Calculated properties

DLPNO-CCSD(T)/CBS//B3LYP-D4 plus ωB97M-V/SMD solvation predicts that the aqueous reaction with reactants Si(NH2)3(NHBH2) and H2O and products BH2(NH2) and Si(OH)(NH2)3 (1 M undissociated species in pure water, implicit solvent only) (remark: checked against only a few measurements) has a ΔrG(25 °C) of -55.4 kJ/mol.